When substitutional N on the O site adjacent to interstitial H in m-HfO2 (O site surrounded by 3 Hf atoms averaging 2.08 Å away, m_tot(q = +1) = 1 μB, m_tot(q = 0) = 0 μB) is calculated with HSE06 + one-dimensional multiphonon theory (remark: one charge is never the lowest (negative U); the host also self-traps holes; other routes probably dominate; such values missed their lab check badly, and real capture can be far faster), the direct nonradiative multiphonon hole capture cross section at T = 300 K, initial charge state 0 is 3.3e-17 cm², the direct nonradiative multiphonon hole capture cross section at T = 150 K, initial charge state 0 is 5.2e-17 cm², the direct nonradiative multiphonon hole capture cross section at T = 450 K, initial charge state 0 is 2.4e-17 cm², the nonradiative hole capture coefficient at 300 K, direct multiphonon emission, for a centre initially in charge state 0 is 2.2e-10 cm³/s and the thermal activation energy of σ_p near 300 K, hole capture by the defect in charge state 0 is -0.02 eV.

When Ge–Si bond cleavage in Ge(GeH3)(SiH3)(OH)-SiH3 (a cluster model of SiGe) by F⁻ in aqueous solution (adduct-free direct pathway, 1 M etchant, 3 added explicit waters) is calculated with ωB97M-V/C-PCM//B3LYP-D4 (remark: this method missed its lab check), the reactant-complex free energy at 25 °C, referenced to the free reactants is 28.3 kJ/mol, the ΔG(INT) relative to isolated reactants (bond cleaved, new group on central atom, T = 25 °C) is 127.6 kJ/mol, the G_rel of the 2nd TS (H transfer, 25 °C, reference: reactants at infinite separation) is 135.7 kJ/mol and the G_rel of the product complex (25 °C, reference: infinitely separated reactants) is 19.3 kJ/mol.

We ran HISS on (O2)_i in amorphous In–Ga–Zn–O (In:Ga:Zn = 10:1:1) (site: beside a void, species at charge 0: triplet O2, metal bonds: Zn at 2.32 Å for one O, none for the other O) (remark: a learned potential made the glass; not checked against measurements, and a related check on crystals missed; one site in one model) and found that its (2-/0) transition level below the conduction band is 0.56 eV, its (-/0) acceptor level below the conduction band is 0.71 eV and its (2-/-) double acceptor level below the conduction band is 0.41 eV.

We ran HSE06 on r²SCAN geometries on a Ga atom (bonded to 4 O; 3.54 Å from the defect) at an O vacancy (charge +2; the missing O was bonded to 2 In and 1 Ga; nearest metals In at 2.3 Å, In at 2.4 Å, Ga at 2.6 Å, Zn at 3.4 Å and Ga at 3.5 Å) in amorphous In-Ga-Zn oxide (In:Ga:Zn = 3:1:2) (remark: such values missed their lab check; a learned potential made the glass) and found that its C_Q (e²qQ/h) of ⁷¹Ga is 11.0 MHz.

We ran PBE0-D3(BJ)//ωB97X-D3(BJ) on gaseous RuCl2(CO) (name: carbonyldichlororuthenium) (remark: not checked against measurements) and found that its vertical ionisation energy (VIE) is 9.41 eV, its vertical electron affinity is 2.90 eV, its adiabatic electron affinity is 3.07 eV and its anion vertical electron detachment energy (VEDE) is 3.19 eV.

When the gas-phase reaction WF6 + Si(OH)(OSiH3)3 → W(OSi(OSiH3)3)F5 + HF (second reactant: a molecular model of a lone silanol; surface modeled: silica) is calculated with r²SCAN-D4//ωB97X-D3(BJ) (remark: not checked against measurements), the enthalpic barrier at 298 K from infinitely separated reactants along the singlet reaction path is 41.7 kJ/mol.

We ran rev-vdW-DF2 on the step in which adsorbed CH3CH2C(O)CHCHCHCH and adsorbed O react to give adsorbed CH3CHC(O)CHCHCHCH and adsorbed OH on Rh(111) (remark: the barrier may be too low, as DFT didn't follow the whole path) and found that its d_TS(C-H), breaking bond is 1.60 angstrom, its d(H–O) at the transition state for the incipient bond is 1.08 angstrom, its TS imaginary mode frequency with a frozen slab (absolute value) is 82 cm^-1, its net QTAIM charge on the adsorbate in the transition state is -1.16 e and its ZPE(TS) − ZPE(reactant state) is -0.12 eV.

When an In atom (bonded to 6 O; 3.85 Å from the defect) at interstitial H (charge -1; as a hydroxyl; nearest metals Zn at 2.4 Å, Ga at 2.5 Å, In at 2.7 Å, In at 2.7 Å and In at 2.7 Å) in amorphous In-Ga-Zn oxide (In:Ga:Zn = 2:1:3) is calculated with DFT (r2SCAN) (remark: such values missed their lab check, which had only other elements; a learned potential made the glass; metals trap two of the electrons, and in HSE06 such forms are almost never as stable as charge +1; includes a lasting rearrangement of the glass; the sign means little, as η is near 1), the C_Q (e²qQ/h) of ¹¹⁵In is 183 MHz and the electric field gradient asymmetry parameter is 0.90.

When the exchange of a host Ni atom with a neighboring Ni vacancy in nickel silicide Ni3Si (space group Pm-3m) (hop length 2.45 Å, hop vector (0.5, 0, 0.5) in units of the lattice vectors a, b, c) is calculated with RPBE + a wind-force scattering model (remark: the same calculation in r2SCAN missed its lab check; may be far off, as the crystal has few carriers; not relaxed in its magnetic state; its sign is often wrong in transition metals), the electron-wind coefficient K = Z*_wind ρ for current along the jump (negative for a push along the electron flow) is -72 uOhm cm.

We ran rev-vdW-DF2 on SiH3SiH2SiH2 on Si-terminated TiSi(210) (b < c < a setting) (remark: this method missed its lab check; an adsorbate has partly split) and found that its E_f (vs. SiH4(g), H2(g)) is -2.34 eV.

When a C atom (bonded to 3 C and Ru; one of 2 alike) of intact adsorbed tricarbonyl(2,3-dimethylbutadiene)ruthenium on 0.5 ML O(3-fold hollow)/Mo(110)-(2×1) (adsorption density 0.89 nm⁻²) is calculated with RPBE ΔSCF on r²SCAN+rVV10 geometries (remark: not checked against measurements; at best metastable, as a reacted form is lower), the core-level C 1s binding-energy shift (relative to C bonded to 3 C and Ru in gaseous Ru(dmbd)(CO)3, after adding the adsorbate-free surface's work function) is -1.31 eV.

We ran ωB97X-D3(BJ) on gaseous SnHEt3⁺ (doublet, cation of: triethylhydridotin) and found that its net atomic charge of tin in the Hirshfeld scheme is 0.61 e, its Hirshfeld atomic charge of the terminal H on the Sn centre is -0.05 e, its least positive Hirshfeld charge on one ethyl ligand is 0.05 e, its most positive Hirshfeld charge on one ethyl ligand is 0.34 e, its Hirshfeld spin population on the Sn atom is 0.18 and its Hirshfeld spin population of the monatomic H ligand on the central Sn is 0.01.

We ran optB88-vdW//r²SCAN+rVV10 on (2,4-dimethylpentadienyl)(ethylcyclopentadienyl)ruthenium adsorbed on a full inhibitor layer of butanal (bound by butanal → C4H7O* + ½ H2; 5.6 per nm²) on bare TiN(100) (1.78 nm² cell) (remark: not checked against measurements) and found that its molecular adsorption energy (negative if bound) is -0.85 eV.

We ran r²SCAN-D4//PBE0-D3(BJ) on the gas-phase reaction Ir(Me-amd)(chd) → Ir(Me-amd) + chd (Me-amd: N,N'-dimethylacetamidinato, chd: 1,3-cyclohexadiene) (remark: not checked against measurements) and found that its reaction enthalpy for bond cleavage at 298 K is 416.2 kJ/mol.

When an O atom (neighbours Zn at 1.92 Å (which has 4 O), Zn at 1.98 Å (4 O), In at 2.03 Å (5 O)) in amorphous indium gallium zinc oxide with an atomic ratio of In:Ga:Zn = 1:3:6 (quenched structure 4 without defects, reorganized into a lower-energy form, spectrum broadened by 1 eV, energy scale aligned using the measured ZnO peak) is calculated with r²SCAN with half a core hole (remark: such values missed their lab check; a learned potential made the glass), the onset energy of the oxygen K-edge NEXAFS spectrum at the 0.25 Mb level is 531.25 eV, the center of mass of the O K-edge XAS spectrum between 528 and 548 eV is 538.67 eV, the oxygen K-edge absorption peak energy (1st of 5 peaks) is 534.0 eV, the O K-edge XAS peak position (peak 2 of 5) is 536.5 eV, the hν at O K-edge XAS peak 3 of 5 is 538.0 eV and the location of the 4th of 5 maxima in the O K-edge absorption cross-section is 542.2 eV.

When wz-GaN:Mg,Hf with 4.17% Mg and 4.17% Hf as percentages of all cation sites (single-domain, fully relaxed Ga44Mg2Hf2N48 supercell, one special quasi-random structure) is calculated with DFT (r2SCAN) (remark: the same calculation in r2SCAN+rVV10 missed its lab check), the piezoelectric tensor component d33 is 3.3 pm/V, the piezoelectric tensor component d31 is -1.6 pm/V, the piezoelectric tensor component d15 is -3.0 pm/V and the effective piezoelectric coefficient d33,f of a clamped film along c is 2.41 pm/V.

We ran RPBE on rescaled rev-vdW-DF2 geometries on F in place of one Sc atom in the top plane of the Sc-terminated ScSi(010) surface (axes c < a < b, F relaxes off the site) (remark: the same calculation in rev-vdW-DF2 missed its lab check on pure metals; run without spin, though it may be magnetic; metastable, as the impurity lies over 1 eV lower away from the site) and found that its substitution energy of F for Sc (F referenced to gas-phase HF minus ½ H2, Sc to solid Sc) is 2.67 eV and its ΔE_seg (this site minus the equivalent site at 4.8 Å depth) is 0.09 eV.

When a freestanding (111) thin film (t = 3.01 nm) of RuAl intermetallic (space group Pm-3m) (35-atomic-layer slab, Al termination on both surfaces, 300 K, current ∥ [10-1], atomic-sphere projection) is calculated with DFT (r2SCAN), the ballistic conductance projected onto layer 31 from the top (Al), normalised to the total is 0.2 %, the ballistic conductance projected onto layer 32 from the top (Ru), normalised to the total is 4.6 %, the ballistic conductance projected onto layer 33 from the top (Al), normalised to the total is 0.2 %, the ballistic conductance projected onto layer 34 from the top (Ru), normalised to the total is 6.5 % and the ballistic conductance projected onto layer 35 from the top (Al), normalised to the total is 0.7 %.

When the gas-phase dissociative ionization e⁻ + CoCp(N2) → Co(N2)⁺ + Cp + 2 e⁻ is calculated with r²SCAN-D4//ωB97X-D3(BJ) (remark: not checked against measurements), the thermodynamic energy threshold E_thr at 0 K is 10.99 eV.

We ran HSE06 on r²SCAN+rVV10 geometries on monoclinic (P21/c) ZrO2 with Sb on 12.5% of the cation sites and compensating vacancies on 3.12% of the O sites (stress-free, one quasi-random Zr28Sb4O62 cell) (remark: not checked against measurements) and found that its energy difference from the polar Pca2_1 phase, E − E(Pca2_1) is -44.8 meV per formula unit.

We ran DFT (LDA) on cubic rocksalt (B1) AlN with magnesium and silicon substituting 16.7% and 16.7% of the cations, respectively (cell and ions relaxed to zero stress, single Al32Mg8Si8N48 SQS cell) (remark: not checked against measurements) and found that its cell parameter a is 4.023 angstrom.

When interstitial P in c-BN (charge +1, defect conc. 1E20 cm-3, w/o free-carrier scattering) is calculated with r²SCAN + T-matrix and Boltzmann transport (remark: this method missed its lab check on dopants that give free carriers; the defect's scattering is probably a little low), the κ_lat at 300 K with boundary scattering (L = 20 nm) is 48.3 W/m-K, the κ_lat at 300 K with boundary scattering (L = 100 nm) is 99.0 W/m-K and the κ_lat at 300 K with boundary scattering (L = 1000 nm) is 149 W/m-K.

We ran rev-vdW-DF2//r²SCAN+rVV10 on the ligand transfer O* + Hacac → O-H* + acac*, which hands acac to a top Al atom (originally bonded to 3 O) on bare amorphous Al2O3 (1.11 nm² cell) (remark: not checked against measurements; one patch of a glass that a learned potential made) and found that its adsorption energy before reaction (negative if bound) is -1.75 eV, its energy change from the separated reactants to the product is -2.48 eV and its reaction energy (from the separated reactants to the product, in the surface's lowest form found) is -2.98 eV.

We ran r²SCAN+rVV10 on dichlorodimethylsilane adsorbed on amorphous Si3N4 with 4.3 NH2 and 4.3 NH per nm² (1.16 nm² cell) (remark: not checked against measurements; one patch of a glass that a learned potential made; the slab has a lower form) and found that its molecular adsorption energy (negative if bound) is -0.58 eV.

We ran ωB97M-V//ωB97X-D3(BJ) on the gas-phase dissociative ionization e⁻ + SnMe(NH2)2 → SnMe(NH2)⁺ + NH2 + 2 e⁻ (remark: not checked against measurements) and found that its thermodynamic energy threshold E_thr at 0 K is 9.61 eV.

We ran PBEsol + dilute-defect thermodynamics on interstitial Si in YSi (space group Cmcm) (remark: not checked against measurements) and found that its E_f,eff (low T, stoichiometric composition) is 2.94 eV.

We ran rev-vdW-DF2 on the fragmentation of adsorbed SiH3SiH into SiH3 and SiH adspecies on Si-terminated t-MoSi2(112) (remark: not checked against measurements; the surface itself rearranges) and found that its reaction energy at infinite separation of the adsorbed species is -0.31 eV.

When the reaction SiH4* + Cl* → SiH3* + HCl* on Si-terminated IrSi(011) (axes b < a < c) is calculated with r²SCAN+rVV10//rev-vdW-DF2 (remark: the same calculation in rev-vdW-DF2 missed its lab check), the activation energy E_a (reference: reactants adsorbed separately) is 1.31 eV.

When an O atom (neighbours Ga at 1.87 Å (which has 4 O), In at 2.07 Å (5 O), In at 2.13 Å (4 O); 3.26 Å from the defect) at an O vacancy (charge 0; the missing O was bonded to 2 In and 1 Ga; nearest metals In at 1.9 Å, In at 1.9 Å, Ga at 3.0 Å, In at 3.1 Å and Ga at 3.5 Å) in amorphous InGaZnO4 (a-InGaZnO4) is calculated with r²SCAN ΔSCF (remark: not checked against measurements; a learned potential made the glass), the O 1s binding energy relative to the average for oxygen in the defect-free film is -0.44 eV.

When the reaction O-[C4H12NSi]* + Ru(acac)3 → O-Ru(acac)2* + [C4H12NSi]acac (Ru(acac)3 = tris(acetylacetonato)ruthenium) at a full inhibitor layer of bis(dimethylamino)dimethylsilane (bound by SiMe2(NMe2)2 + H* → SiC4H12N* + C2H7N; 0.7 per nm²) on SiOCH model surface of methylated a-SiO2 (2.8 Si-CH3/nm², 1.4 OH/nm²) (1.45 nm² surface unit cell, gas-phase pressure of 10 Pa) is calculated with transition-state theory on rev-vdW-DF2//r²SCAN+rVV10 (remark: not checked against measurements; a higher saddle may lie on the way; crowded by its periodic images; one patch of a glass that a learned potential made; the slab may have a lower form; with estimated vibrations), the log10(net TOF / s⁻¹) at 150 °C, without competing reactions is -38.9, the log10(net TOF / s⁻¹) at 250 °C, without competing reactions is -32.4 and the log10(net TOF / s⁻¹) at 350 °C, without competing reactions is -28.0.

We ran DFT (r2SCAN) on an O atom (bonded to 3 In; 2.39 Å from the defect) at interstitial H (charge -1; as H on metal; nearest metals Ga at 1.7 Å, In at 2.1 Å, In at 2.4 Å, Zn at 2.8 Å and In at 3.0 Å) in amorphous In-Ga-Zn oxide (In:Ga:Zn = 1:2:1) (remark: such values missed their lab check; a learned potential made the glass; usually not the lowest form at this charge; includes a lasting rearrangement of the glass) and found that its nuclear quadrupole coupling constant C_Q of ¹⁷O is 6.22 MHz and its electric field gradient asymmetry parameter is 0.12.

When tin on the silicon site at the undissociated screw dislocation in Si (space group Fd-3m) (Burgers vector 1/2⟨110⟩, line along ⟨110⟩, core structure: glide set, reconstructed with a double period, one defect per 15.4 Å of line) is calculated with HSE06 on r²SCAN geometries (remark: the same calculation in r2SCAN missed its lab check), the dislocation binding energy for a Fermi level 0.22 eV above the valence band maximum, positive if attractive is 0.30 eV and the dislocation binding energy for a Fermi level 0.95 eV above the valence band maximum, positive if attractive is 0.30 eV.